Simulation summary

Cu solute at the (21-31) twin boundary in hexagonal close-packed Ru, on a Ru site at a distance of 0.9 Å from the grain boundary plane, 1 solute atom per 0.93 nm² of boundary
functional: DFT (r2SCAN)
remark: this method missed its lab check
dopant or impurity segregation energy, bulk Ru substitutional site as zero (negative if trapped): -0.70 eV